Relaxed structures from a DFT study of N on Si's site at the C core of the basal 30° Shockley partial in SiC (P63mc)

They can include metastable forms and reference structures, such as a clean host or a free molecule. Learned potentials proposed many of the starting structures, and made any amorphous part.

The defect in the dipole's cell (C448NSi447, charge +1), relaxed in r2SCAN:
896
Lattice="19.1785 -20.1684 -0.681 18.2296 20.1684 0.7312 0 0 12.3107" pbc="T T T"
Si 11.822 0.266 0.05
Si 20.815 -2.2 0.134
C 15.378 -0.331 0.084
C 17.275 -17.958 0.19
Si 20.834 -17.333 0.192
C 20.893 -15.448 0.247
C 20.895 -5.355 0.242
Si 19.103 -4.729 0.23
C 19.048 -2.834 0.159
C 24.431 -2.801 0.185
Si 15.484 -2.22 0.194
Si 26.208 -2.138 0.197
C 15.556 -15.435 0.284
Si 19.115 -14.81 0.257
C 19.144 -12.916 0.289
C 24.503 -12.941 0.311
Si 15.586 -12.288 0.324
Si 20.929 -12.295 0.289
C 15.592 -10.403 0.325
C 20.934 -10.404 0.3
Si 17.369 -9.772 0.302
Si 22.714 -9.766 0.322
C 17.36 -7.879 0.284
C 22.706 -7.865 0.317
Si 15.581 -7.26 0.299
Si 20.918 -7.245 0.283
C 15.558 -5.375 0.273
Si 13.778 -4.755 0.314
Si 24.472 -4.697 0.278
C 13.732 -2.861 0.277
Si 10.229 -2.313 0.341
C 13.807 -12.903 0.364
C 10.257 -10.389 0.428
C 26.287 -10.411 0.383
Si 12.036 -9.773 0.377
C 12.03 -7.889 0.358
Si 10.251 -7.283 0.419
Si 26.284 -7.213 0.392
C 10.242 -5.406 0.424
C 26.28 -5.301 0.358
Si 28.07 -9.771 0.45
C 28.066 -7.859 0.477
Si 8.473 -4.779 0.495
Si 29.896 -4.699 0.543
C 8.467 -2.889 0.531
C 31.675 -5.351 0.596
C 29.943 -2.802 0.603
Si 5.023 -2.213 0.614
C 5.196 -0.262 0.567
Si 8.613 0.276 0.602
C 3.239 -2.825 0.659
Si 31.757 -2.192 0.689
Si 3.358 0.329 0.73
C 31.886 -0.297 0.836
Si 35.426 0.321 0.837
Si 30.146 0.344 0.909
C 3.429 2.2 0.87
Si 7.061 2.746 0.947
C 8.85 2.118 0.997
C 30.205 2.242 1.025
Si 33.742 2.845 0.96
C 7.08 4.65 0.978
Si 5.304 5.324 0.961
Si 7.111 7.854 1.038
Si 28.482 2.971 1.142
Si 10.699 5.297 1.123
Si 32.019 5.375 1.069
C 10.689 7.209 1.123
C 28.492 4.827 1.163
Si 26.711 5.42 1.241
C 26.709 7.299 1.232
Si 12.473 7.853 1.206
Si 28.488 7.905 1.173
C 12.464 9.752 1.216
Si 24.927 10.399 1.229
C 24.929 12.283 1.225
Si 12.473 12.922 1.248
C 24.998 2.252 1.316
C 12.495 4.682 1.259
C 23.182 4.753 1.323
Si 16.077 5.35 1.328
Si 21.404 5.372 1.343
C 16.052 7.246 1.284
C 21.384 7.266 1.31
Si 17.828 7.876 1.305
Si 23.154 7.897 1.285
C 17.819 9.767 1.293
C 23.15 9.778 1.267
Si 14.249 10.39 1.262
Si 19.597 10.4 1.292
C 14.254 12.291 1.282
C 19.606 12.296 1.299
Si 17.829 12.916 1.308
Si 23.159 12.905 1.272
C 17.857 14.807 1.339
C 23.176 14.793 1.301
Si 16.083 15.438 1.338
Si 21.417 15.437 1.335
Si 25.072 0.352 1.437
C 14.333 2.189 1.423
C 19.702 2.215 1.428
Si 12.521 2.786 1.356
Si 17.915 2.836 1.427
Si 23.222 2.864 1.372
C 17.864 4.726 1.359
C 16.139 17.335 1.399
Si 17.927 17.964 1.416
C 23.34 -0.298 1.526
Si 19.801 0.32 1.534
C 18.013 19.859 1.493
C 18.05 -0.322 1.573
Si 14.438 0.298 1.598
C 19.941 -17.963 1.716
Si 18.171 -17.331 1.736
C 16.387 -2.846 1.733
C 21.727 -2.823 1.695
Si 18.145 -2.21 1.686
Si 23.499 -2.182 1.689
C 12.639 -0.352 1.689
C 18.221 -15.442 1.791
Si 16.449 -14.806 1.822
Si 21.793 -14.816 1.796
C 21.821 -12.92 1.827
Si 18.253 -12.29 1.833
Si 23.607 -12.298 1.848
C 18.261 -10.403 1.839
Si 20.039 -9.77 1.837
C 14.693 -7.88 1.848
C 20.03 -7.874 1.824
Si 18.247 -7.253 1.816
C 18.222 -5.365 1.781
C 23.58 -5.337 1.819
Si 16.438 -4.739 1.794
Si 21.78 -4.719 1.775
C 27.208 -2.722 1.816
Si 12.818 -2.235 1.808
C 16.474 -12.914 1.854
Si 12.925 -12.275 1.914
C 12.927 -10.396 1.907
C 23.611 -10.402 1.867
Si 14.702 -9.771 1.867
Si 25.394 -9.763 1.913
C 25.388 -7.852 1.919
Si 12.912 -7.265 1.885
Si 23.597 -7.232 1.86
C 12.889 -5.377 1.869
Si 11.109 -4.757 1.946
Si 27.191 -4.655 1.904
Si 9.364 -9.773 1.976
C 9.36 -7.894 1.963
Si 7.589 -7.273 2.023
Si 28.965 -7.225 2.034
C 7.595 -5.391 2.046
C 11.054 -2.828 1.951
C 28.976 -5.319 2.051
Si 5.836 -4.742 2.102
Si 7.665 -2.254 2.123
Si 29.054 -2.16 2.144
Si 32.583 -4.722 2.159
C 5.872 -2.831 2.151
C 32.638 -2.825 2.227
Si 2.362 -2.209 2.21
C 7.836 -0.362 2.204
Si 6.063 0.305 2.246
Si 34.436 -2.201 2.266
C 2.472 -0.314 2.264
Si 0.691 0.318 2.301
Si 27.637 0.549 2.348
C 34.53 -0.306 2.364
Si 32.768 0.329 2.401
C 6.129 2.175 2.447
Si 4.346 2.822 2.428
C 29.278 -0.294 2.454
C 32.85 2.219 2.494
C 4.396 4.708 2.485
Si 9.789 2.731 2.629
Si 31.095 2.861 2.565
C 9.791 4.643 2.625
C 31.128 4.75 2.614
Si 8.001 5.296 2.556
C 8.005 7.209 2.579
C 27.621 2.368 2.705
Si 29.372 5.418 2.694
C 29.378 7.296 2.704
Si 9.792 7.846 2.651
C 9.786 9.751 2.679
Si 11.569 10.391 2.745
Si 25.852 2.917 2.825
C 25.828 4.791 2.798
Si 13.396 5.33 2.8
Si 24.055 5.397 2.845
C 13.375 7.23 2.76
C 24.043 7.283 2.821
Si 15.155 7.866 2.811
Si 20.494 7.885 2.846
Si 25.818 7.903 2.778
C 15.144 9.759 2.807
C 20.486 9.772 2.83
C 25.815 9.779 2.76
Si 16.926 10.395 2.829
Si 22.262 10.403 2.811
C 11.57 12.299 2.772
C 16.934 12.293 2.842
C 22.269 12.293 2.812
Si 15.154 12.916 2.83
Si 20.497 12.917 2.838
C 11.605 2.135 2.9
C 22.354 2.23 2.931
C 15.189 4.713 2.868
C 20.526 4.736 2.894
Si 18.745 5.361 2.891
C 18.721 7.256 2.851
C 15.181 14.809 2.862
C 20.522 14.809 2.867
Si 18.753 15.438 2.886
C 18.808 17.334 2.941
C 26.054 -0.248 2.99
Si 22.443 0.334 3.046
C 17.033 2.206 2.976
Si 15.237 2.824 2.951
Si 20.574 2.847 2.953
C 15.393 -0.334 3.129
C 20.694 -0.312 3.093
Si 17.143 0.31 3.088
C 19.045 -2.834 3.24
Si 20.811 -2.2 3.214
C 17.278 -17.958 3.266
Si 20.839 -17.332 3.268
C 20.891 -15.444 3.324
Si 19.115 -14.809 3.335
C 15.559 -5.375 3.347
C 20.894 -5.355 3.321
Si 19.102 -4.729 3.309
C 13.734 -2.865 3.333
C 24.447 -2.788 3.262
Si 15.486 -2.222 3.259
Si 26.236 -2.118 3.28
Si 11.788 0.255 3.299
C 15.557 -15.435 3.361
C 13.808 -12.904 3.441
C 19.143 -12.915 3.367
C 24.499 -12.927 3.39
Si 15.586 -12.288 3.4
Si 20.926 -12.29 3.367
C 15.593 -10.404 3.4
C 20.933 -10.4 3.379
Si 17.369 -9.772 3.378
Si 22.714 -9.765 3.4
C 12.032 -7.891 3.435
C 17.361 -7.88 3.36
C 22.705 -7.865 3.395
Si 15.582 -7.261 3.377
Si 20.917 -7.246 3.362
C 26.282 -5.301 3.434
Si 13.78 -4.758 3.386
Si 24.478 -4.691 3.355
C 10.256 -10.387 3.506
C 26.289 -10.409 3.46
Si 12.037 -9.774 3.453
Si 28.071 -9.769 3.528
Si 10.252 -7.286 3.488
Si 26.285 -7.213 3.468
C 10.245 -5.413 3.494
C 28.067 -7.858 3.554
Si 8.475 -4.789 3.587
Si 29.895 -4.701 3.626
C 8.47 -2.913 3.648
Si 10.227 -2.315 3.601
C 31.675 -5.351 3.675
C 3.225 -2.841 3.736
C 29.94 -2.804 3.694
Si 4.999 -2.219 3.714
Si 31.753 -2.188 3.774
C 5.092 -0.324 3.756
Si 3.341 0.317 3.825
Si 8.601 0.268 3.85
C 31.868 -0.294 3.933
Si 35.438 0.32 3.91
C 3.433 2.202 3.943
Si 30.107 0.352 4.005
Si 7.042 2.806 4.027
Si 33.744 2.845 4.037
Si 5.3 5.344 4.041
C 8.814 2.141 4.089
C 30.209 2.24 4.109
C 7.082 4.692 4.074
Si 32.021 5.374 4.146
Si 7.111 7.857 4.116
C 10.217 -0.506 4.165
Si 28.476 2.927 4.229
C 28.488 4.803 4.245
Si 10.702 5.3 4.198
C 10.689 7.211 4.2
C 12.502 4.689 4.33
Si 26.713 5.415 4.319
C 26.71 7.296 4.31
Si 12.473 7.853 4.283
Si 28.488 7.907 4.251
C 12.465 9.753 4.294
C 23.15 9.779 4.344
Si 14.249 10.39 4.339
Si 24.927 10.401 4.305
C 24.93 12.286 4.301
Si 12.473 12.923 4.326
Si 23.161 12.912 4.345
C 24.998 2.261 4.39
Si 12.539 2.798 4.428
Si 23.223 2.865 4.447
C 17.862 4.725 4.437
C 23.182 4.754 4.4
Si 16.075 5.348 4.407
Si 21.404 5.373 4.42
C 16.051 7.245 4.362
C 21.384 7.266 4.387
Si 17.828 7.876 4.383
Si 23.154 7.897 4.362
C 17.818 9.767 4.37
Si 19.597 10.4 4.37
C 14.254 12.291 4.36
C 19.606 12.296 4.377
Si 17.829 12.916 4.386
C 17.858 14.807 4.416
C 23.177 14.801 4.372
Si 16.085 15.439 4.416
Si 21.411 15.433 4.412
Si 25.112 0.369 4.498
C 14.354 2.191 4.496
C 19.7 2.215 4.508
Si 17.912 2.835 4.506
C 16.143 17.335 4.476
Si 17.932 17.963 4.492
C 23.361 -0.289 4.587
Si 19.792 0.319 4.615
C 18.029 19.859 4.565
C 18.034 -0.32 4.656
Si 14.534 0.298 4.664
C 19.941 -17.96 4.794
Si 18.172 -17.33 4.814
C 16.376 -2.841 4.812
C 21.731 -2.821 4.77
Si 18.138 -2.209 4.765
Si 23.504 -2.175 4.762
C 12.844 -0.366 4.753
C 18.219 -15.441 4.869
Si 16.448 -14.806 4.9
Si 21.789 -14.81 4.873
C 16.472 -12.913 4.932
C 21.818 -12.915 4.905
Si 18.252 -12.29 4.911
Si 23.605 -12.294 4.927
C 18.26 -10.402 4.917
C 23.611 -10.399 4.946
Si 14.707 -9.777 4.945
Si 20.038 -9.768 4.915
C 14.704 -7.893 4.925
C 20.029 -7.873 4.902
Si 18.245 -7.253 4.894
Si 23.598 -7.232 4.937
C 12.925 -5.417 4.947
C 18.219 -5.364 4.859
C 23.582 -5.337 4.894
Si 16.433 -4.737 4.872
Si 21.782 -4.717 4.852
C 27.199 -2.732 4.897
Si 12.871 -2.26 4.884
Si 12.925 -12.274 4.991
C 12.929 -10.396 4.985
Si 25.395 -9.763 4.991
C 9.364 -7.888 5.042
C 25.389 -7.851 4.997
Si 12.93 -7.286 4.962
Si 11.153 -4.837 5.021
Si 27.189 -4.659 4.982
C 11.163 -3.007 5.024
Si 9.366 -9.77 5.054
Si 7.588 -7.276 5.103
Si 28.965 -7.226 5.112
C 7.589 -5.4 5.128
C 28.974 -5.323 5.13
Si 5.829 -4.751 5.184
Si 32.586 -4.723 5.236
C 5.842 -2.86 5.243
Si 7.602 -2.248 5.201
Si 29.024 -2.148 5.223
C 32.644 -2.828 5.303
Si 2.36 -2.208 5.292
Si 34.442 -2.201 5.342
C 7.616 -0.355 5.297
C 2.457 -0.311 5.366
C 34.545 -0.306 5.439
Si 0.689 0.319 5.39
Si 5.937 0.308 5.368
C 29.165 -0.263 5.515
Si 32.784 0.33 5.47
C 6.101 2.189 5.522
Si 4.334 2.836 5.505
C 32.855 2.219 5.572
Si 31.1 2.862 5.639
C 4.389 4.72 5.562
Si 8.005 5.312 5.636
Si 9.805 2.745 5.689
C 9.796 4.653 5.703
C 31.13 4.751 5.691
C 8.008 7.219 5.662
Si 9.793 7.85 5.73
C 27.592 2.372 5.778
Si 29.374 5.42 5.763
C 13.373 7.229 5.84
C 29.379 7.298 5.778
C 9.787 9.753 5.757
C 25.816 9.782 5.837
Si 11.57 10.392 5.823
C 11.57 12.299 5.85
C 10.243 -0.513 5.9
Si 25.838 2.928 5.9
C 15.187 4.713 5.95
C 25.823 4.798 5.878
Si 13.393 5.327 5.882
Si 24.051 5.4 5.923
C 18.721 7.256 5.928
C 24.042 7.286 5.899
Si 15.154 7.866 5.889
Si 20.494 7.885 5.924
Si 25.818 7.905 5.854
C 15.144 9.759 5.885
C 20.487 9.774 5.908
Si 16.926 10.395 5.907
Si 22.264 10.405 5.887
C 16.934 12.293 5.92
C 22.271 12.297 5.889
Si 15.154 12.915 5.908
Si 20.497 12.916 5.917
C 15.183 14.808 5.939
C 20.522 14.805 5.948
C 25.948 -0.285 6.046
C 11.636 2.155 5.957
C 22.358 2.23 6.008
Si 15.234 2.824 6.033
Si 20.576 2.847 6.03
C 20.527 4.736 5.971
Si 18.745 5.361 5.968
Si 18.753 15.437 5.965
C 18.806 17.333 6.023
Si 22.454 0.335 6.114
Si 27.591 0.553 6.141
C 17.031 2.206 6.059
C 15.387 -0.329 6.246
C 20.702 -0.311 6.166
Si 11.867 0.267 6.204
Si 17.14 0.312 6.189
C 17.278 -17.958 6.345
Si 20.836 -17.33 6.346
C 19.047 -2.834 6.315
C 24.431 -2.801 6.34
Si 20.814 -2.2 6.289
C 15.556 -15.436 6.44
C 20.889 -15.443 6.401
Si 19.114 -14.808 6.413
C 19.142 -12.914 6.445
Si 20.925 -12.29 6.445
C 17.361 -7.879 6.44
Si 20.918 -7.245 6.439
C 15.559 -5.374 6.429
C 20.895 -5.354 6.398
Si 19.103 -4.729 6.385
Si 24.472 -4.697 6.434
C 13.735 -2.86 6.436
Si 15.486 -2.218 6.352
Si 26.208 -2.138 6.352
C 13.807 -12.904 6.52
C 24.501 -12.93 6.468
Si 15.586 -12.288 6.48
C 15.593 -10.404 6.481
C 20.933 -10.4 6.457
C 26.289 -10.409 6.54
Si 12.037 -9.774 6.532
Si 17.369 -9.772 6.457
Si 22.714 -9.764 6.479
C 12.032 -7.89 6.513
C 22.706 -7.864 6.473
Si 15.581 -7.26 6.455
Si 26.285 -7.213 6.547
C 26.28 -5.301 6.514
Si 13.779 -4.755 6.47
Si 10.248 -2.316 6.496
C 10.257 -10.389 6.584
Si 28.071 -9.77 6.606
C 28.067 -7.858 6.632
Si 10.253 -7.284 6.575
C 10.247 -5.41 6.58
Si 8.478 -4.783 6.653
Si 29.896 -4.699 6.699
C 8.483 -2.901 6.694
Si 8.674 0.254 6.743
C 31.675 -5.351 6.752
C 3.224 -2.841 6.822
C 29.944 -2.802 6.759
Si 4.997 -2.219 6.811
Si 31.758 -2.192 6.844
C 5.081 -0.324 6.933
Si 3.335 0.319 6.934
C 31.888 -0.297 6.99
Si 35.435 0.321 6.994
C 3.429 2.204 7.024
Si 30.147 0.344 7.064
C 8.848 2.117 7.144
Si 7.055 2.791 7.083
Si 33.744 2.844 7.115
C 7.089 4.682 7.149
Si 5.303 5.339 7.116
C 30.206 2.242 7.18
Si 32.02 5.374 7.224
Si 7.111 7.856 7.197
Si 28.482 2.971 7.297
C 28.492 4.827 7.318
Si 10.698 5.299 7.278
C 10.688 7.211 7.28
Si 28.489 7.905 7.328
C 12.494 4.684 7.416
Si 26.711 5.42 7.396
C 16.052 7.246 7.44
C 26.709 7.298 7.387
Si 12.472 7.854 7.362
Si 23.154 7.897 7.44
C 12.464 9.753 7.371
C 17.819 9.767 7.448
C 23.15 9.779 7.421
Si 14.249 10.39 7.417
Si 19.597 10.4 7.448
Si 24.927 10.4 7.384
C 14.254 12.291 7.437
C 24.929 12.285 7.38
Si 12.473 12.923 7.403
Si 23.16 12.911 7.426
C 24.998 2.252 7.471
Si 12.523 2.787 7.51
Si 23.222 2.864 7.527
C 17.863 4.726 7.515
C 23.182 4.753 7.478
Si 16.077 5.35 7.484
Si 21.404 5.373 7.498
C 21.384 7.266 7.465
Si 17.828 7.877 7.46
C 19.606 12.296 7.456
Si 17.829 12.916 7.464
C 17.857 14.807 7.495
C 23.176 14.8 7.458
Si 16.084 15.439 7.494
Si 21.411 15.432 7.492
Si 25.072 0.352 7.592
C 14.335 2.19 7.58
C 19.702 2.216 7.585
Si 17.915 2.837 7.584
C 16.142 17.335 7.556
Si 17.932 17.964 7.573
C 18.051 -0.321 7.733
C 23.34 -0.298 7.682
Si 19.802 0.32 7.692
C 18.028 19.859 7.654
Si 18.146 -2.21 7.843
Si 23.499 -2.182 7.845
Si 14.443 0.299 7.76
C 19.939 -17.961 7.873
Si 18.17 -17.33 7.892
C 18.22 -15.441 7.947
Si 21.792 -14.815 7.949
C 18.223 -5.365 7.937
Si 16.438 -4.739 7.95
Si 21.78 -4.719 7.931
C 16.387 -2.845 7.891
C 21.727 -2.823 7.851
C 12.648 -0.349 7.855
Si 16.448 -14.806 7.978
C 16.473 -12.914 8.01
C 21.82 -12.92 7.981
Si 18.253 -12.29 7.989
Si 23.606 -12.298 8.005
C 18.26 -10.403 7.995
C 23.611 -10.402 8.024
Si 14.702 -9.771 8.023
Si 20.039 -9.77 7.994
C 14.693 -7.88 8.003
C 20.03 -7.874 7.98
Si 12.912 -7.265 8.04
Si 18.247 -7.253 7.972
Si 23.597 -7.232 8.016
C 12.89 -5.376 8.025
C 23.58 -5.336 7.975
C 27.208 -2.722 7.971
Si 12.821 -2.232 7.968
Si 12.925 -12.275 8.069
C 12.928 -10.396 8.062
Si 9.364 -9.773 8.131
Si 25.394 -9.763 8.069
C 9.361 -7.895 8.119
C 25.388 -7.852 8.075
Si 11.11 -4.756 8.103
Si 27.191 -4.655 8.059
C 11.056 -2.826 8.114
Si 7.589 -7.274 8.179
Si 28.965 -7.225 8.189
C 7.595 -5.392 8.204
C 28.976 -5.319 8.206
Si 5.838 -4.745 8.264
Si 32.583 -4.723 8.315
C 5.874 -2.837 8.33
Si 7.664 -2.253 8.271
Si 29.054 -2.16 8.299
C 7.83 -0.36 8.346
C 32.638 -2.825 8.383
Si 2.361 -2.208 8.373
Si 34.436 -2.201 8.421
C 2.468 -0.313 8.469
C 34.53 -0.306 8.519
Si 0.689 0.319 8.48
Si 6.059 0.306 8.458
Si 27.637 0.549 8.502
C 29.278 -0.294 8.609
Si 32.768 0.329 8.556
C 6.126 2.177 8.589
C 32.85 2.219 8.649
Si 4.342 2.823 8.576
C 4.395 4.709 8.639
Si 31.095 2.861 8.72
Si 7.997 5.293 8.718
C 8.003 7.206 8.745
Si 9.783 2.732 8.771
C 9.788 4.643 8.782
C 31.128 4.75 8.769
Si 29.372 5.418 8.849
Si 9.79 7.845 8.81
C 9.785 9.75 8.835
C 27.621 2.368 8.86
C 13.374 7.23 8.916
C 29.378 7.296 8.859
Si 25.818 7.903 8.933
C 25.816 9.779 8.915
Si 11.569 10.391 8.901
C 11.569 12.299 8.927
Si 25.852 2.917 8.98
C 15.188 4.713 9.024
C 20.526 4.736 9.049
C 25.828 4.791 8.953
Si 13.395 5.33 8.956
Si 18.745 5.361 9.046
Si 24.055 5.397 9
C 18.721 7.256 9.006
C 24.044 7.283 8.977
Si 15.155 7.866 8.967
Si 20.494 7.885 9.002
C 15.144 9.759 8.962
C 20.486 9.772 8.986
Si 16.926 10.395 8.985
Si 22.262 10.402 8.965
C 16.934 12.293 8.998
C 22.269 12.293 8.966
Si 15.154 12.916 8.986
Si 20.497 12.916 8.996
C 15.181 14.809 9.017
C 20.522 14.808 9.028
Si 18.753 15.437 9.044
C 26.055 -0.248 9.145
C 11.597 2.137 9.053
C 17.031 2.206 9.133
C 22.354 2.23 9.086
Si 15.234 2.824 9.108
Si 20.575 2.847 9.109
C 18.807 17.334 9.103
C 20.695 -0.312 9.249
Si 17.14 0.31 9.247
Si 22.443 0.334 9.202
C 15.388 -0.334 9.293
C 17.275 -17.957 9.422
Si 20.831 -17.331 9.422
C 19.046 -2.834 9.396
C 24.447 -2.788 9.417
Si 15.485 -2.222 9.417
Si 20.812 -2.2 9.369
Si 26.236 -2.118 9.435
C 15.556 -15.435 9.517
C 20.893 -15.447 9.479
Si 19.115 -14.809 9.491
C 19.144 -12.916 9.523
C 24.5 -12.938 9.547
Si 20.928 -12.295 9.524
C 20.934 -10.404 9.536
Si 17.369 -9.772 9.534
C 17.36 -7.879 9.516
Si 15.581 -7.261 9.532
Si 20.917 -7.246 9.518
C 15.559 -5.375 9.503
C 20.894 -5.355 9.477
Si 13.779 -4.757 9.542
Si 19.102 -4.729 9.464
Si 24.478 -4.691 9.511
C 13.733 -2.864 9.493
Si 11.761 0.258 9.451
C 13.808 -12.903 9.597
Si 15.586 -12.288 9.556
C 15.593 -10.403 9.555
C 26.287 -10.411 9.617
Si 12.036 -9.773 9.608
Si 22.714 -9.767 9.556
C 12.03 -7.889 9.59
C 22.705 -7.866 9.551
Si 10.251 -7.284 9.643
Si 26.285 -7.213 9.624
C 26.282 -5.302 9.59
C 10.256 -10.388 9.661
Si 28.07 -9.771 9.683
C 28.067 -7.859 9.709
C 10.241 -5.408 9.651
Si 8.47 -4.786 9.745
C 31.674 -5.351 9.83
Si 29.894 -4.701 9.781
C 8.455 -2.901 9.812
C 29.939 -2.804 9.849
Si 10.211 -2.314 9.759
C 3.237 -2.828 9.898
Si 5.019 -2.22 9.905
Si 31.751 -2.187 9.929
Si 3.355 0.33 10.028
Si 8.543 0.289 9.992
C 5.179 -0.27 10.099
C 31.866 -0.294 10.087
Si 35.428 0.322 10.069
C 3.427 2.202 10.095
Si 30.105 0.352 10.16
C 8.811 2.142 10.237
Si 7.036 2.756 10.161
Si 33.742 2.846 10.192
C 7.069 4.654 10.245
Si 5.299 5.329 10.195
C 10.148 -0.507 10.334
C 30.208 2.24 10.264
Si 32.02 5.375 10.301
Si 7.109 7.854 10.275
Si 28.476 2.927 10.384
C 28.488 4.803 10.4
Si 10.7 5.298 10.352
C 10.69 7.209 10.356
Si 12.473 7.853 10.439
Si 28.488 7.907 10.406
C 12.464 9.752 10.449
C 24.998 2.261 10.545
C 12.499 4.687 10.486
Si 26.713 5.415 10.474
C 16.051 7.245 10.517
C 21.384 7.266 10.543
C 26.71 7.296 10.465
Si 17.828 7.876 10.538
Si 23.154 7.897 10.517
C 17.818 9.766 10.526
C 23.15 9.778 10.499
Si 14.249 10.39 10.495
Si 19.597 10.4 10.526
Si 24.927 10.399 10.46
C 14.254 12.291 10.515
C 19.605 12.296 10.534
C 24.93 12.284 10.456
Si 12.472 12.922 10.481
Si 17.829 12.916 10.542
Si 23.159 12.906 10.5
C 23.176 14.793 10.529
Si 12.531 2.797 10.583
Si 23.223 2.865 10.602
C 17.862 4.725 10.593
C 23.182 4.754 10.555
Si 16.075 5.348 10.562
Si 21.404 5.373 10.575
C 17.857 14.807 10.573
Si 16.083 15.438 10.571
Si 21.416 15.435 10.569
C 16.14 17.334 10.632
Si 17.927 17.964 10.649
C 23.361 -0.289 10.742
Si 25.112 0.369 10.653
C 14.345 2.19 10.652
C 19.7 2.215 10.663
Si 17.912 2.835 10.662
C 18.014 19.86 10.729
C 18.033 -0.321 10.812
Si 14.511 0.296 10.82
Si 19.792 0.319 10.77
C 19.938 -17.96 10.95
C 21.732 -2.821 10.926
Si 18.139 -2.21 10.921
Si 23.504 -2.175 10.917
C 12.805 -0.366 10.911
Si 18.168 -17.329 10.97
C 18.219 -15.441 11.025
Si 21.798 -14.83 11.028
Si 18.245 -7.253 11.05
C 18.219 -5.364 11.014
C 23.582 -5.337 11.049
Si 16.433 -4.738 11.028
Si 21.783 -4.717 11.007
C 16.377 -2.842 10.968
Si 12.861 -2.261 11.04
Si 16.447 -14.805 11.056
C 16.473 -12.912 11.087
C 21.826 -12.931 11.06
Si 12.925 -12.274 11.146
Si 18.253 -12.29 11.067
Si 23.609 -12.3 11.083
C 12.928 -10.395 11.14
C 18.26 -10.403 11.072
C 23.611 -10.404 11.102
Si 14.707 -9.776 11.1
Si 20.038 -9.77 11.071
Si 25.394 -9.763 11.146
C 14.703 -7.892 11.081
C 20.028 -7.874 11.057
Si 12.927 -7.284 11.118
Si 23.597 -7.232 11.092
C 12.921 -5.414 11.102
Si 27.188 -4.659 11.137
C 27.199 -2.732 11.052
Si 9.366 -9.771 11.209
C 9.365 -7.889 11.197
C 25.388 -7.852 11.152
Si 11.149 -4.832 11.177
C 11.151 -2.998 11.182
Si 7.59 -7.282 11.258
Si 28.965 -7.227 11.267
C 7.589 -5.406 11.283
C 28.974 -5.323 11.285
Si 5.83 -4.776 11.339
Si 32.584 -4.724 11.391
C 5.847 -2.891 11.398
Si 2.356 -2.205 11.448
Si 7.568 -2.237 11.36
Si 29.024 -2.148 11.378
C 32.642 -2.828 11.458
Si 34.438 -2.201 11.497
C 2.441 -0.308 11.523
C 7.425 -0.261 11.47
Si 0.674 0.321 11.547
N 5.969 0.287 11.532
C 34.536 -0.306 11.594
Si 32.778 0.33 11.625
C 6.085 1.991 11.648
C 29.165 -0.263 11.67
C 32.853 2.22 11.727
Si 4.326 2.779 11.654
C 4.412 4.675 11.717
Si 9.799 2.746 11.845
Si 31.099 2.863 11.795
C 31.129 4.752 11.846
Si 8.001 5.298 11.789
C 8.006 7.208 11.817
C 27.592 2.372 11.934
C 9.794 4.65 11.857
Si 29.373 5.421 11.919
C 29.378 7.298 11.933
Si 9.792 7.845 11.886
C 9.786 9.75 11.912
C 10.164 -0.506 12.045
C 25.823 4.798 12.033
Si 13.393 5.326 12.036
C 13.373 7.228 11.995
Si 15.154 7.866 12.044
Si 25.818 7.904 12.01
C 15.144 9.759 12.04
C 25.816 9.781 11.992
Si 11.569 10.391 11.978
Si 22.263 10.402 12.043
C 11.569 12.298 12.005
C 22.27 12.294 12.045
C 11.623 2.154 12.114
Si 25.838 2.928 12.055
C 15.187 4.712 12.104
C 20.527 4.736 12.126
Si 18.746 5.361 12.123
Si 24.051 5.4 12.078
C 18.721 7.256 12.083
C 24.042 7.286 12.054
Si 20.494 7.884 12.079
C 20.487 9.772 12.063
Si 16.926 10.394 12.062
C 16.933 12.292 12.075
Si 15.154 12.915 12.064
Si 20.498 12.917 12.072
C 15.182 14.807 12.095
C 20.523 14.811 12.103
Si 18.752 15.438 12.12
C 25.948 -0.285 12.202
C 17.028 2.205 12.213
C 22.358 2.23 12.163
Si 15.23 2.822 12.187
Si 20.576 2.847 12.185
C 18.806 17.334 12.178
C 20.703 -0.312 12.321
Si 17.135 0.311 12.341
Si 22.455 0.335 12.269
Si 27.591 0.553 12.296
